{"formula": "RbLi2Sb", "sg": "No. 59", "xc": "r²SCAN+rVV10", "avg. Bader charge (Rb) [e]": 0.71, "avg. Bader charge (Li) [e]": 0.85, "avg. Bader charge (Sb) [e]": -2.42}
{"formula": "RhPdPt2", "sg": "No. 166", "xc": "r2SCAN meta-GGA", "avg. Bader charge (Rh) [e]": 0.20, "avg. Bader charge (Pd) [e]": 0.07, "avg. Bader charge (Pt) [e]": -0.14}
{"formula": "FrBeCl3", "sg": "No. 12", "xc": "r²SCAN+rVV10", "avg. Bader charge (Fr) [e]": 0.89, "avg. Bader charge (Be) [e]": 1.72, "avg. Bader charge (Cl) [e]": -0.87}
{"formula": "Ce3Cr2N6", "sg": "I4/mmm", "xc": "r2SCAN meta-GGA", "avg. Bader charge (Ce) [e]": 1.99, "avg. Bader charge (Cr) [e]": 1.56, "avg. Bader charge (N) [e]": -1.51}
{"formula": "MoBrCl3", "sg": "No. 2", "xc": "r²SCAN+U+rVV10", "avg. Bader charge (Mo) [e]": 1.89, "avg. Bader charge (Br) [e]": -0.40, "avg. Bader charge (Cl) [e]": -0.50}
{"formula": "BaAg2SiSe2S2", "sg": "No. 42", "xc": "r²SCAN+rVV10", "avg. Bader charge (Ag) [e]": 0.36, "avg. Bader charge (Ba) [e]": 1.51, "avg. Bader charge (Si) [e]": 2.49, "avg. Bader charge (Se) [e]": -1.09, "avg. Bader charge (S) [e]": -1.26}
{"formula": "La2Mo2N5", "sg": "P4/mmm", "xc": "r2SCAN meta-GGA", "avg. Bader charge (La) [e]": 1.91, "avg. Bader charge (Mo) [e]": 1.89, "avg. Bader charge (N) [e]": -1.52}
{"formula": "Sc2Rh3Pd3", "sg": "Pmmm", "xc": "r2SCAN meta-GGA", "avg. Bader charge (Sc) [e]": 1.63, "avg. Bader charge (Rh) [e]": -0.54, "avg. Bader charge (Pd) [e]": -0.54}
{"formula": "Sr2InF7", "sg": "P21/c", "xc": "r2SCAN meta-GGA", "avg. Bader charge (Sr) [e]": 1.74, "avg. Bader charge (In) [e]": 2.19, "avg. Bader charge (F) [e]": -0.81}
{"formula": "WPd4Ag", "sg": "No. 47", "xc": "r2SCAN meta-GGA", "avg. Bader charge (W) [e]": 0.97, "avg. Bader charge (Pd) [e]": -0.27, "avg. Bader charge (Ag) [e]": 0.10}
{"formula": "Sc4ZrRu", "sg": "P4/mmm", "xc": "r2SCAN meta-GGA", "avg. Bader charge (Sc) [e]": 1.05, "avg. Bader charge (Zr) [e]": -1.71, "avg. Bader charge (Ru) [e]": -2.51}
{"formula": "MgIn2", "sg": "No. 12", "xc": "r2SCAN meta-GGA", "avg. Bader charge (Mg) [e]": 1.38, "avg. Bader charge (In) [e]": -0.69}
{"formula": "C21H12", "sg": "No. 161", "xc": "r²SCAN+rVV10", "avg. Bader charge (C) [e]": -0.03, "avg. Bader charge (H) [e]": 0.05}
{"formula": "Y3AuS6", "sg": "No. 2", "xc": "r2SCAN meta-GGA", "avg. Bader charge (Y) [e]": 2.06, "avg. Bader charge (Au) [e]": 0.46, "avg. Bader charge (S) [e]": -1.10}
{"formula": "TiNbSi2P2", "sg": "No. 99", "xc": "r2SCAN meta-GGA", "avg. Bader charge (Ti) [e]": 1.46, "avg. Bader charge (Nb) [e]": 1.30, "avg. Bader charge (Si) [e]": -0.45, "avg. Bader charge (P) [e]": -0.93}
{"formula": "Y5RuIn4", "sg": "No. 123", "xc": "r2SCAN meta-GGA", "avg. Bader charge (Y) [e]": 1.42, "avg. Bader charge (Ru) [e]": -1.92, "avg. Bader charge (In) [e]": -1.30}
{"formula": "PtSnBi3", "sg": "No. 12", "xc": "r²SCAN+rVV10", "avg. Bader charge (Pt) [e]": -1.08, "avg. Bader charge (Sn) [e]": 0.46, "avg. Bader charge (Bi) [e]": 0.21}
{"formula": "Rb2Hg2PtBr8", "sg": "C2/m", "xc": "r²SCAN+rVV10", "avg. Bader charge (Rb) [e]": 0.86, "avg. Bader charge (Hg) [e]": 0.72, "avg. Bader charge (Pt) [e]": 0.32, "avg. Bader charge (Br) [e]": -0.43}
{"formula": "GaSn", "sg": "No. 59", "xc": "r2SCAN meta-GGA", "avg. Bader charge (Ga) [e]": -0.09, "avg. Bader charge (Sn) [e]": 0.09}
{"formula": "Ta3Te2Se4", "sg": "No. 187", "xc": "r²SCAN+rVV10", "avg. Bader charge (Ta) [e]": 1.52, "avg. Bader charge (Te) [e]": -0.58, "avg. Bader charge (Se) [e]": -0.85}
{"formula": "BaCdP4O12", "sg": "No. 14", "xc": "r2SCAN meta-GGA", "avg. Bader charge (Ba) [e]": 1.72, "avg. Bader charge (Cd) [e]": 1.50, "avg. Bader charge (P) [e]": 3.88, "avg. Bader charge (O) [e]": -1.56}
{"formula": "Ba2MnZrSe5", "sg": "No. 36", "xc": "r²SCAN+rVV10", "avg. Bader charge (Ba) [e]": 1.45, "avg. Bader charge (Mn) [e]": 1.07, "avg. Bader charge (Zr) [e]": 2.06, "avg. Bader charge (Se) [e]": -1.20}
{"formula": "RbAl(SO4)2", "sg": "No. 12", "xc": "r2SCAN meta-GGA", "avg. Bader charge (Rb) [e]": 0.92, "avg. Bader charge (Al) [e]": 2.63, "avg. Bader charge (S) [e]": 4.14, "avg. Bader charge (O) [e]": -1.48}
{"formula": "K2CeSbSe4", "sg": "No. 10", "xc": "r²SCAN+rVV10", "avg. Bader charge (K) [e]": 0.80, "avg. Bader charge (Ce) [e]": 1.80, "avg. Bader charge (Sb) [e]": 1.08, "avg. Bader charge (Se) [e]": -1.12}
{"formula": "Y3Pt4Ga2", "sg": "No. 12", "xc": "r2SCAN meta-GGA", "avg. Bader charge (Y) [e]": 1.78, "avg. Bader charge (Pt) [e]": -1.50, "avg. Bader charge (Ga) [e]": 0.32}
{"formula": "Cs2VPoSe2", "sg": "No. 12", "xc": "r²SCAN+rVV10", "avg. Bader charge (Cs) [e]": 0.79, "avg. Bader charge (V) [e]": 1.29, "avg. Bader charge (Po) [e]": -0.86, "avg. Bader charge (Se) [e]": -1.00}
{"formula": "Ca6CuZn5", "sg": "Cmmm", "xc": "r2SCAN meta-GGA", "avg. Bader charge (Ca) [e]": 1.29, "avg. Bader charge (Cu) [e]": -1.37, "avg. Bader charge (Zn) [e]": -1.27}
{"formula": "Pd7SnP2Te2", "sg": "No. 139", "xc": "r2SCAN meta-GGA", "avg. Bader charge (Pd) [e]": -0.17, "avg. Bader charge (Sn) [e]": 0.79, "avg. Bader charge (P) [e]": 0.07, "avg. Bader charge (Te) [e]": 0.11}
{"formula": "Ca3Pt4Al4", "sg": "I-43m", "xc": "r2SCAN meta-GGA", "avg. Bader charge (Ca) [e]": 1.44, "avg. Bader charge (Pt) [e]": -2.92, "avg. Bader charge (Al) [e]": 1.84}
{"formula": "AsS2", "sg": "C2/m", "xc": "r²SCAN+rVV10", "avg. Bader charge (As) [e]": 0.90, "avg. Bader charge (S) [e]": -0.45}
{"formula": "ScMgMo", "sg": "No. 129", "xc": "r2SCAN meta-GGA", "avg. Bader charge (Sc) [e]": 1.23, "avg. Bader charge (Mg) [e]": -0.16, "avg. Bader charge (Mo) [e]": -1.07}
{"formula": "MgV2Pd9", "sg": "No. 123", "xc": "r2SCAN meta-GGA", "avg. Bader charge (Mg) [e]": 1.61, "avg. Bader charge (V) [e]": 1.29, "avg. Bader charge (Pd) [e]": -0.47}